Relaxed structures from a DFT study of interstitial N near the interface of SiO2 on Si3N4

They can include metastable forms and reference structures, such as a clean host or a free molecule. Learned potentials proposed many of the starting structures, and made any amorphous part.

A periodic cell (H11N82O75Si97, net moment 1 μB), relaxed in r2SCAN:
265
Lattice="11.3 0 0 0 11.3 0 0.0291 0.0511 25.4063" pbc="T T T"
O 6.297 10.144 0.117
Si 6.867 8.624 0.226
N 1.786 6.47 0.317
Si 3.211 9.737 0.286
O 10.498 10.595 0.31
O 8.987 5.906 0.375
N 10.715 7.869 0.409
Si 9.63 2.259 0.674
O 4.98 5.932 0.788
N 4.182 8.371 0.796
N 1.669 9.274 0.85
O 11.087 2.95 0.913
Si 1.153 2.014 1.048
Si 6.113 4.812 1.083
N 3.774 11.155 1.061
N 8.307 3.109 1.282
Si 3.474 3.832 1.307
Si 5.509 10.922 1.258
Si 10.007 6.627 1.402
N 6.269 1.05 1.592
O 2.554 2.542 1.664
N 5.083 3.522 1.714
N 9.259 0.875 1.816
N 6.626 7.972 1.816
Si 1.524 6.138 1.941
Si 10.614 11.132 1.872
N 11.201 5.515 1.989
Si 7.775 1.605 2.062
N 0.67 0.887 2.209
N 2.712 4.968 2.312
N 7.102 5.292 2.43
Si 5.027 8.426 2.357
Si 1.299 9.198 2.549
Si 5.518 2.164 2.703
Si 8.034 3.903 2.794
N 10.977 9.773 2.838
N 5.203 10.067 2.778
Si 7.393 6.937 2.945
N 9.149 7.12 2.894
H 10.265 9.055 2.929
Si 3.75 11.027 2.856
N 1.473 7.55 3.049
N 7.073 2.553 3.401
Si 10.977 4.628 3.444
H 3.622 6.901 3.467
N 2.377 10.191 3.484
N 4.297 1.274 3.594
N 0.874 3.436 3.729
N 9.488 3.86 3.73
N 4.403 7.503 3.679
Si 0.701 1.705 3.817
Si 2.381 4.252 3.828
H 9.717 1.879 4.083
N 10.457 1.292 4.435
Si 9.656 6.731 4.532
N 11.161 6.008 4.634
N 6.828 7.393 4.576
N 2.422 5.685 4.7
Si 1.343 6.933 4.701
N 1.955 1.149 4.884
N 3.431 3.532 4.974
Si 3.525 1.864 5.064
N 8.437 5.562 5.116
Si 5.245 7.226 5.15
Si 1.891 10.721 5.074
H 7.435 2.444 5.204
Si 9.033 4.027 5.452
N 0.322 10.415 5.65
Si 10.275 0.322 5.769
N 9.265 7.789 5.848
Si 3.305 5.003 5.934
Si 7.784 6.855 5.922
N 8.09 2.697 5.955
N 4.863 5.683 6.011
N 1.852 7.722 6.186
N 3.091 10.148 6.195
N 8.919 10.69 6.277
H 10.843 5.016 6.382
H 5.6 10.653 6.364
N 4.232 1.51 6.6
N 5.072 8.288 6.553
N 10.169 4.31 6.657
Si 3.357 8.534 6.774
Si 9.292 9.092 6.895
Si 4.329 11.113 6.907
N 10.732 0.862 7.303
N 2.254 5.198 7.324
Si 5.79 5.29 7.424
N 7.003 6.573 7.402
Si 0.35 10.645 7.354
Si 7.481 2.495 7.544
N 6.076 3.563 7.604
Si 1.818 6.817 7.716
N 7.707 9.179 7.767
Si 8.004 10.914 7.766
N 6.81 0.874 7.899
Si 6.335 8.161 7.861
Si 4.687 2.55 7.976
N 10.752 9.306 7.952
N 1.629 0.195 8.114
Si 10.244 3.803 8.25
N 0.571 3.161 8.279
N 3.165 7.702 8.305
Si 0.532 1.491 8.407
N 8.92 2.726 8.529
Si 1.949 4.082 8.566
N 4.238 10.829 8.643
N 3.228 3.05 8.691
N 4.898 5.564 8.848
N 0.564 6.974 8.91
Si 5.667 0.383 9.206
N 8.864 11.206 9.229
Si 0.237 8.621 9.298
Si 4.306 7.056 9.432
Si 2.605 10.933 9.383
N 5.62 8.194 9.478
Si 9.411 1.496 9.636
N 5.076 1.88 9.602
N 10.226 4.87 9.59
H 5.28 5.008 9.606
N 1.708 9.531 9.859
N 11.099 1.277 9.983
N 1.743 4.89 10.093
H 9.381 4.863 10.142
Si 3.507 2.242 10.211
Si 0.26 5.759 10.172
N 6.449 10.72 10.346
N 2.411 0.954 10.588
Si 8.05 11.224 10.729
N 10.92 8.699 10.898
Si 5.864 9.196 10.869
N 3.892 6.563 11.037
N 8.481 1.613 11.06
H 8.816 7.06 11.06
Si 2.944 5.102 11.296
Si 0.691 0.868 11.373
N 3.549 3.464 11.428
Si 1.196 9.219 11.469
N 11.204 6.252 11.819
Si 10.007 7.542 11.774
O 7.039 8.811 11.96
N 4.487 9.254 11.967
Si 3.791 7.7 12.339
N 0.99 10.689 12.283
N 8.729 10.766 12.268
N 2.053 8.017 12.416
N 3.958 2.741 12.495
Si 9.164 1.167 12.552
N 10.865 1.631 12.638
O 2.273 5.391 12.757
Si 1.184 6.592 12.929
O 5.557 4.712 13.054
Si 7.446 9.984 13.058
N 6.129 11.182 13.182
N 9.678 8.137 13.341
Si 4.649 10.321 13.401
H 10.237 8.958 13.553
O 3.258 11.118 13.631
O 8.218 1.578 13.823
Si 4.731 3.499 13.824
O 7.5 6.733 13.815
N 4.685 7.094 13.765
Si 1.69 10.739 13.839
Si 6.036 6 13.919
Si 6.698 1.141 14.244
Si 0.209 1.931 14.186
O 1.36 3.066 14.261
O 5.781 2.43 14.39
O 0.855 6.824 14.512
Si 8.453 7.894 14.503
O 0.91 0.553 14.677
O 1.432 9.4 14.685
N 7.602 9.377 14.669
N 4.893 9.565 14.961
O 3.696 3.836 15.058
O 10.402 2.31 15.291
O 6.258 5.223 15.342
Si 4.514 7.939 15.267
Si 1.502 7.991 15.457
Si 2.268 3.281 15.608
O 6.634 0.387 15.685
Si 6.364 10.079 15.734
O 3.035 7.65 15.821
O 9.098 7.665 15.964
O 2.408 1.827 16.364
O 5.593 7.4 16.376
O 1.473 4.33 16.592
Si 6.295 5.978 16.764
Si 10.279 1.99 16.868
O 10.413 5.689 16.891
O 0.791 8.166 16.89
O 8.764 1.557 17.14
O 0.065 0.891 17.32
Si 9.257 6.744 17.282
O 6.18 9.812 17.338
Si 1.669 0.819 17.449
O 7.758 6.117 17.446
Si 0.16 4.634 17.525
O 1.965 10.499 17.494
O 10.606 3.292 17.747
O 5.404 5.08 17.724
Si 1.2 9.184 18.105
O 4.628 2.743 18.373
Si 7.958 1.756 18.519
O 7.227 3.204 18.548
O 6.851 0.637 18.688
Si 5.753 3.862 18.716
O 9.656 7.487 18.678
O 11.083 9.668 18.73
Si 5.844 10.705 18.657
O 4.389 0.107 18.775
O 2.236 1.457 18.832
O 0.553 5.178 18.979
Si 3.817 1.578 19.163
O 2.068 8.333 19.203
Si 9.971 8.826 19.555
O 9.027 1.492 19.698
O 8.557 9.566 19.786
O 6.026 9.82 20.008
O 5.722 4.581 20.159
O 3.843 6.537 20.215
Si 2.516 7.445 20.503
Si 0.747 4.975 20.567
O 3.947 2.08 20.694
O 1.849 3.795 20.723
Si 7.384 9.828 20.892
O 1.349 6.423 21.029
Si 4.847 5.581 21.081
O 10.612 8.73 21.056
Si 8.97 0.985 21.232
O 10.661 4.545 21.345
Si 3.143 3.219 21.513
O 7.679 11.314 21.52
O 10.253 0.062 21.574
O 2.911 8.466 21.71
O 8.957 2.399 22.03
O 4.001 4.518 21.977
O 5.816 6.504 21.965
O 7.306 8.687 22.038
Si 10.848 9.961 22.119
O 1.128 10.267 22.342
Si 10.039 3.528 22.486
O 2.659 2.432 22.813
Si 6.822 7.374 22.877
Si 2.197 9.212 22.943
O 11.277 2.64 23.005
O 8.102 6.456 23.28
O 10.133 9.478 23.482
Si 1.403 2.908 23.676
O 9.329 4.292 23.733
O 1.44 4.594 23.732
O 1.276 8.151 23.765
O 3.671 6.54 23.983
O 3.226 9.834 24.042
Si 8.328 5.344 24.45
N 6.11 7.77 24.384
Si 2.53 5.495 24.554
H 9.525 1.809 24.716
O 1.507 1.849 24.901
O 6.905 4.764 25.02
Si 4.692 7.166 25.119
Si 9.957 9.276 25.071
O 3.352 4.232 25.163
O 8.438 8.886 25.332
Si 1.07 7.993 25.356

A periodic cell (H11N82O75Si97, charge -1), relaxed in r2SCAN:
265
Lattice="11.3 0 0 0 11.3 0 0.0291 0.0511 25.4063" pbc="T T T"
O 6.303 10.167 0.125
Si 6.872 8.643 0.216
N 1.792 6.485 0.306
Si 3.219 9.761 0.287
O 10.491 10.613 0.316
O 9.003 5.91 0.373
N 10.72 7.887 0.402
Si 9.631 2.269 0.684
O 4.986 5.948 0.793
N 4.19 8.391 0.792
N 1.674 9.299 0.841
O 11.089 2.962 0.913
Si 1.156 2.028 1.065
Si 6.115 4.827 1.099
N 3.782 11.173 1.081
N 8.31 3.124 1.29
Si 3.481 3.838 1.314
Si 5.514 10.94 1.275
Si 10.015 6.645 1.402
N 6.266 1.068 1.628
O 2.563 2.548 1.678
N 5.087 3.537 1.739
N 9.256 0.89 1.827
N 6.639 7.993 1.806
Si 1.531 6.158 1.932
Si 10.613 11.15 1.882
N 11.209 5.536 1.985
Si 7.776 1.627 2.082
N 0.664 0.91 2.227
N 2.712 4.983 2.296
N 7.11 5.317 2.436
Si 5.038 8.441 2.356
Si 1.311 9.227 2.546
Si 5.521 2.184 2.75
Si 8.042 3.928 2.797
N 10.985 9.79 2.839
N 5.213 10.079 2.789
Si 7.407 6.966 2.946
N 9.163 7.143 2.891
H 10.278 9.066 2.926
Si 3.767 11.05 2.893
N 1.487 7.577 3.022
N 7.084 2.583 3.416
Si 10.982 4.666 3.452
H 3.655 6.895 3.468
N 2.379 10.221 3.494
N 4.32 1.29 3.672
N 0.88 3.476 3.73
N 9.488 3.901 3.732
N 4.423 7.516 3.672
Si 0.7 1.748 3.836
Si 2.392 4.288 3.826
H 9.714 1.929 4.094
N 10.454 1.345 4.449
Si 9.683 6.778 4.543
N 11.185 6.048 4.626
N 6.846 7.425 4.568
N 2.461 5.737 4.668
Si 1.369 6.974 4.68
N 1.956 1.196 4.894
N 3.441 3.579 4.97
Si 3.513 1.922 5.148
N 8.482 5.615 5.15
Si 1.883 10.768 5.08
Si 5.263 7.254 5.153
H 7.376 2.518 5.26
Si 9.031 4.057 5.456
N 0.317 10.478 5.656
Si 10.281 0.393 5.801
N 9.283 7.867 5.826
Si 3.322 5.056 5.926
Si 7.81 6.917 5.923
N 8.043 2.776 5.993
N 4.898 5.702 5.999
N 1.86 7.79 6.137
N 3.073 10.224 6.211
H 10.945 4.914 6.335
N 8.916 10.773 6.287
H 5.511 10.83 6.36
N 5.075 8.341 6.531
N 10.239 4.235 6.6
N 4.092 1.65 6.782
Si 3.359 8.603 6.756
Si 9.304 9.169 6.884
Si 4.251 11.223 6.988
N 10.77 0.926 7.322
N 2.203 5.254 7.256
Si 5.816 5.325 7.437
N 7.019 6.63 7.388
Si 0.378 10.712 7.363
Si 7.469 2.53 7.601
N 6.085 3.597 7.734
Si 1.783 6.887 7.676
N 7.715 9.23 7.748
Si 8.004 10.965 7.786
N 6.798 0.906 7.932
Si 6.343 8.214 7.851
N 10.741 9.404 7.948
N 1.654 0.239 8.158
Si 4.667 2.637 8.228
Si 10.264 3.797 8.218
N 0.614 3.18 8.286
N 3.133 7.771 8.271
Si 0.56 1.522 8.465
N 8.944 2.726 8.548
Si 1.922 4.187 8.559
N 4.231 10.823 8.681
N 4.926 5.689 8.809
N 0.48 7.079 8.809
N 3.37 3.465 8.963
Si 5.662 0.375 9.239
N 8.872 11.231 9.245
Si 0.215 8.702 9.288
Si 4.298 7.146 9.387
N 10.153 4.951 9.478
N 5.617 8.266 9.451
Si 2.615 10.997 9.456
H 5.142 5.066 9.58
Si 9.432 1.508 9.679
N 5.037 1.814 9.736
N 1.691 9.575 9.877
N 11.123 1.297 10.025
H 9.321 4.864 10.041
N 1.623 5.085 9.967
Si 0.154 5.873 10.073
N 3.644 3.7 10.413
N 6.467 10.716 10.366
N 2.438 0.972 10.68
Si 8.059 11.22 10.748
N 10.9 8.705 10.89
Si 5.866 9.201 10.884
Si 3.807 2.099 11.031
Si 2.929 5.135 11.046
N 3.874 6.619 10.962
H 8.793 7.087 11.029
N 8.504 1.6 11.106
Si 0.731 0.858 11.418
Si 1.184 9.197 11.477
N 11.164 6.251 11.76
Si 9.983 7.543 11.761
O 7.035 8.784 11.965
N 4.486 9.242 11.978
Si 3.783 7.676 12.312
N 0.961 10.648 12.312
N 8.733 10.721 12.272
N 2.038 7.965 12.398
Si 9.188 1.111 12.588
N 4.054 2.207 12.629
O 2.283 5.277 12.554
N 10.877 1.589 12.672
Si 1.203 6.486 12.833
O 5.475 4.562 13.019
Si 7.453 9.943 13.077
N 6.139 11.139 13.234
N 9.651 8.057 13.347
Si 4.646 10.28 13.435
Si 4.726 3.212 13.716
O 7.437 6.636 13.747
N 4.662 7.012 13.722
H 10.251 8.818 13.65
O 3.2 10.933 13.735
O 8.274 1.47 13.887
Si 5.974 5.849 13.862
Si 1.62 10.641 13.878
Si 0.209 1.873 14.22
Si 6.732 1.094 14.308
O 1.339 3.015 14.279
O 0.901 6.668 14.441
O 5.932 2.444 14.516
Si 8.398 7.771 14.464
O 0.88 0.48 14.724
O 1.247 9.287 14.672
N 7.611 9.286 14.673
O 3.717 3.691 14.982
N 4.922 9.481 14.968
Si 4.517 7.859 15.226
O 10.412 2.27 15.331
O 6.256 5.152 15.313
Si 1.471 7.869 15.402
Si 2.304 3.205 15.582
O 6.668 0.291 15.73
Si 6.383 9.987 15.741
O 3.02 7.623 15.758
O 9.053 7.51 15.925
O 2.398 1.756 16.377
O 5.564 7.315 16.365
O 1.515 4.266 16.593
Si 6.273 5.892 16.729
Si 10.297 1.931 16.898
O 10.403 5.588 16.907
O 0.801 8.018 16.872
O 8.772 1.526 17.155
O 0.051 0.799 17.345
Si 9.226 6.635 17.267
Si 1.66 0.73 17.433
O 6.193 9.718 17.354
Si 0.199 4.564 17.52
O 7.727 6.014 17.453
O 1.953 10.403 17.453
O 5.366 5.006 17.695
O 10.672 3.212 17.794
Si 1.199 9.078 18.055
O 4.598 2.682 18.391
Si 7.944 1.71 18.516
O 7.196 3.145 18.542
Si 5.852 10.636 18.648
O 6.863 0.567 18.692
Si 5.725 3.808 18.698
O 9.617 7.413 18.659
O 11.08 9.563 18.682
O 4.398 0.041 18.771
O 2.225 1.343 18.837
O 0.584 5.144 18.972
Si 3.801 1.5 19.164
O 2.07 8.27 19.191
Si 9.963 8.753 19.526
O 9.009 1.48 19.707
O 8.563 9.52 19.772
O 6.03 9.773 20.017
O 5.72 4.546 20.139
O 3.851 6.502 20.224
Si 2.521 7.406 20.501
Si 0.756 4.937 20.559
O 3.924 2.006 20.7
O 1.85 3.749 20.728
Si 7.397 9.788 20.881
O 1.359 6.381 21.038
O 10.61 8.695 21.036
Si 4.857 5.539 21.075
Si 8.976 0.956 21.23
O 10.667 4.511 21.342
Si 3.147 3.17 21.51
O 7.697 11.27 21.521
O 10.269 11.337 21.544
O 2.917 8.437 21.704
O 8.971 2.361 22.049
O 4.015 4.468 21.967
O 5.824 6.459 21.972
O 7.321 8.65 22.03
Si 10.86 9.935 22.088
O 1.141 10.246 22.304
Si 10.043 3.504 22.491
O 2.665 2.412 22.829
Si 6.823 7.35 22.875
Si 2.211 9.206 22.93
O 11.286 2.631 23.025
O 8.104 6.441 23.288
O 10.158 9.485 23.473
Si 1.414 2.904 23.689
O 9.325 4.277 23.732
O 1.454 4.588 23.738
O 1.285 8.159 23.761
O 3.682 6.539 23.983
O 3.229 9.846 24.035
N 6.111 7.782 24.376
Si 8.334 5.335 24.459
Si 2.541 5.497 24.557
H 9.522 1.815 24.729
O 1.518 1.853 24.921
O 6.908 4.769 25.036
Si 4.697 7.179 25.12
Si 9.964 9.293 25.061
O 3.368 4.237 25.168
O 8.44 8.904 25.3
Si 1.077 8.011 25.353

A periodic cell (H11N82O75Si97, charge -3), relaxed in r2SCAN:
265
Lattice="11.3 0 0 0 11.3 0 0.0291 0.0511 25.4063" pbc="T T T"
O 6.301 10.086 0.093
Si 6.876 8.57 0.216
O 9.009 5.887 0.35
N 1.775 6.43 0.314
Si 3.221 9.667 0.294
O 10.523 10.55 0.3
N 10.712 7.833 0.41
Si 9.647 2.215 0.67
O 5.016 5.869 0.746
N 4.195 8.298 0.776
O 11.104 2.913 0.876
N 1.687 9.211 0.879
Si 1.173 1.982 1.024
Si 6.152 4.755 1.069
N 3.792 11.079 1.053
N 8.329 3.069 1.28
Si 3.491 3.815 1.319
Si 5.528 10.863 1.252
Si 10.014 6.59 1.421
N 6.296 0.995 1.555
O 2.572 2.513 1.625
N 5.109 3.466 1.666
N 9.279 0.825 1.79
N 6.65 7.896 1.785
Si 10.647 11.088 1.872
N 11.205 5.478 1.99
Si 1.529 6.102 1.954
Si 7.792 1.557 2.053
N 0.692 0.849 2.173
N 2.729 4.963 2.308
Si 5.05 8.337 2.342
N 7.128 5.245 2.422
Si 1.333 9.121 2.599
Si 5.525 2.105 2.679
N 5.235 9.975 2.747
Si 8.052 3.853 2.805
N 11.008 9.724 2.833
N 9.17 7.09 2.902
Si 3.779 10.924 2.854
Si 7.418 6.896 2.963
H 10.282 9.033 2.99
N 1.529 7.472 3.087
N 7.082 2.496 3.379
H 3.7 6.759 3.443
N 4.349 1.139 3.523
Si 10.997 4.606 3.472
N 2.409 10.121 3.514
N 0.899 3.411 3.701
N 9.491 3.847 3.747
N 4.432 7.421 3.654
Si 0.714 1.685 3.797
Si 2.439 4.224 3.833
H 9.748 1.909 4.115
N 10.466 1.262 4.403
N 11.199 5.987 4.631
Si 9.705 6.738 4.572
N 6.85 7.387 4.56
N 3.648 3.445 4.651
N 1.977 1.12 4.813
Si 1.442 6.821 4.775
Si 3.557 1.815 4.926
N 2.463 5.526 4.859
Si 1.915 10.708 5.111
N 8.492 5.583 5.159
Si 5.258 7.182 5.158
H 7.39 2.49 5.263
Si 9.046 4.026 5.486
N 0.336 10.435 5.668
Si 10.286 0.349 5.793
N 9.291 7.839 5.842
Si 7.81 6.89 5.931
N 8.066 2.731 5.99
N 4.941 5.669 5.972
Si 3.471 4.722 6.096
N 1.891 7.71 6.197
H 10.998 4.868 6.325
N 3.112 10.187 6.253
N 8.909 10.745 6.289
N 4.186 1.558 6.501
N 5.082 8.287 6.528
H 5.565 10.684 6.534
N 10.272 4.225 6.613
Si 3.379 8.55 6.793
Si 9.295 9.149 6.915
Si 4.301 11.226 7.026
N 10.777 0.909 7.296
N 2.263 5.203 7.449
Si 5.819 5.322 7.431
N 7.036 6.615 7.408
Si 0.372 10.677 7.381
Si 4.376 3.034 7.477
Si 7.444 2.54 7.609
N 6.087 3.605 7.662
N 7.697 9.213 7.739
Si 1.856 6.81 7.761
Si 7.935 10.966 7.786
Si 6.335 8.185 7.86
N 6.774 0.961 8
N 10.78 9.328 7.967
N 1.639 0.219 8.157
Si 10.329 3.793 8.238
N 0.663 3.164 8.312
N 3.178 7.758 8.331
Si 0.557 1.509 8.452
N 8.957 2.769 8.509
Si 2.061 4.05 8.7
N 4.204 11.066 8.754
N 3.4 3.029 8.926
N 4.925 5.615 8.853
N 0.629 7.028 8.983
N 8.919 11.209 9.164
Si 0.275 8.674 9.34
Si 5.637 0.566 9.424
N 10.283 4.898 9.546
Si 4.299 7.073 9.462
N 5.618 8.198 9.465
Si 2.596 11.079 9.496
Si 9.406 1.512 9.591
H 5.188 4.948 9.569
N 1.709 9.631 9.94
N 11.072 1.299 9.989
H 9.395 4.955 10.021
N 1.745 4.841 10.213
Si 0.303 5.774 10.191
N 6.539 10.629 10.22
N 5.234 1.746 10.456
Si 3.697 2.299 10.525
N 2.343 1.103 10.671
Si 8.08 11.193 10.651
Si 5.883 9.202 10.85
N 10.905 8.746 10.918
N 8.418 1.607 10.966
H 8.816 7.08 11.003
N 3.822 6.598 11.061
Si 0.676 0.974 11.401
Si 2.942 5.075 11.412
Si 1.152 9.32 11.529
Si 9.987 7.564 11.747
N 3.645 3.548 11.788
N 11.19 6.288 11.817
O 7.063 8.785 11.948
N 4.483 9.286 11.914
N 8.802 10.778 12.191
Si 3.735 7.782 12.33
N 0.875 10.783 12.337
Si 9.106 1.209 12.449
N 1.994 8.119 12.505
N 10.757 1.763 12.571
O 2.238 5.485 12.831
Si 1.141 6.655 12.949
O 5.54 4.861 12.96
Si 7.52 10.001 12.981
N 6.238 11.158 13.009
Si 4.547 3.567 13.281
N 9.619 8.098 13.325
Si 4.657 10.501 13.28
N 3.514 0.395 13.563
O 8.166 1.672 13.705
O 5.609 2.438 13.682
H 10.309 8.771 13.654
N 4.569 7.166 13.787
Si 5.906 6.079 13.938
O 7.374 6.829 13.95
Si 6.6 1.228 13.952
Si 1.181 10.698 14.003
Si 11.284 2.026 14.145
O 1.241 3.027 14.13
O 2.712 10.692 14.449
O 0.772 6.784 14.544
Si 8.413 7.972 14.51
N 7.689 9.518 14.646
O 0.382 0.577 14.74
O 3.615 3.742 14.676
O 0.594 9.35 14.72
N 4.982 9.662 14.841
Si 4.42 8.13 15.209
O 10.285 2.571 15.305
Si 2.241 3.241 15.384
O 6.063 5.295 15.367
Si 1.272 8.06 15.425
O 6.514 0.611 15.482
O 2.867 8.065 15.642
Si 6.385 10.273 15.575
O 9.127 7.747 15.957
O 2.354 1.813 16.206
O 1.445 4.289 16.445
O 5.355 7.491 16.43
Si 6.155 6.105 16.744
Si 10.245 2.075 16.84
O 10.348 5.686 16.867
O 0.767 8.078 16.972
O 8.747 1.584 17.14
Si 9.208 6.775 17.232
O 6.28 9.996 17.208
Si 1.637 0.843 17.321
O 0.029 0.971 17.291
Si 0.166 4.645 17.42
O 7.665 6.246 17.362
O 1.885 10.511 17.452
O 10.594 3.336 17.78
O 5.376 5.182 17.792
Si 1.182 9.182 18.092
O 4.662 2.783 18.314
Si 7.958 1.816 18.513
O 7.256 3.282 18.53
Si 5.863 10.776 18.556
O 4.386 0.135 18.67
O 6.813 0.745 18.735
O 2.248 1.504 18.688
Si 5.767 3.914 18.689
O 9.617 7.468 18.669
O 11.07 9.662 18.744
O 0.623 5.199 18.871
Si 3.816 1.608 19.049
O 2.083 8.383 19.219
Si 9.948 8.805 19.531
O 9.024 1.513 19.692
O 8.548 9.575 19.754
O 6.024 9.848 19.896
O 5.723 4.554 20.173
O 3.836 6.53 20.202
Si 0.743 4.967 20.463
Si 2.507 7.442 20.482
O 3.915 2.074 20.602
O 1.834 3.783 20.654
Si 7.351 9.829 20.828
O 1.329 6.41 20.969
O 10.566 8.698 21.046
Si 4.831 5.562 21.066
Si 8.958 0.973 21.212
O 10.659 4.517 21.25
Si 3.119 3.198 21.446
O 7.658 11.305 21.486
O 10.231 11.335 21.565
O 2.899 8.422 21.724
O 3.968 4.495 21.939
O 8.958 2.383 22.023
O 5.803 6.473 21.956
O 7.248 8.676 21.968
Si 10.823 9.927 22.106
O 1.109 10.221 22.322
Si 10.051 3.524 22.43
O 2.643 2.404 22.746
Si 6.815 7.362 22.847
O 11.289 2.638 22.951
Si 2.175 9.172 22.95
O 8.108 6.458 23.246
O 10.123 9.449 23.474
Si 1.411 2.889 23.645
O 9.358 4.315 23.666
O 1.452 4.57 23.705
O 1.252 8.124 23.776
O 3.667 6.498 23.971
O 3.207 9.792 24.043
Si 8.352 5.342 24.422
N 6.112 7.736 24.355
Si 2.525 5.462 24.561
H 9.53 1.795 24.7
O 1.516 1.827 24.861
O 6.945 4.729 24.991
Si 4.707 7.11 25.098
Si 9.965 9.236 25.07
O 3.343 4.203 25.165
O 8.441 8.851 25.297
Si 1.067 7.955 25.375
